DFT results

| formula | space group | functional | median ħω of optical transitions [eV] |
|---|---|---|---|
| Sr₃PbHf₂O₉ (strontium lead hafnium oxide) | P3̄m1 | DFT-r2SCAN | 8.431 |